Simulation summary

formula & symmetry & theory & result \\
\hline
cubic Rb4CaCd3F12 & Im-3m & r²SCAN with spin–orbit coupling & r2SCAN gap with the coupling 4.49 eV \\
La2Co2Ge & C2/c & r2SCAN & resistivity times mean free path along worst axis 47.4 ×10⁻¹⁶ Ω m² \\